When bis(ethylcyclopentadienyl)ruthenium adsorbed on a full inhibitor layer of (dimethylamino)trimethylsilane (bound by SiMe3(NMe2) → SiC3H9* + C2H6N*; 0.8 per nm²) on clean amorphous HfO2 (10 Pa gas pressure, 1.19 nm² cell) is calculated with transition-state theory on rev-vdW-DF2//r2SCAN+rVV10 (remark: not checked against measurements; one patch of a glass that a learned potential made; with estimated vibrations), the common logarithm of the fraction of sites occupied by the intact molecule at equilibrium at 250 °C, disregarding reactions is -6.2.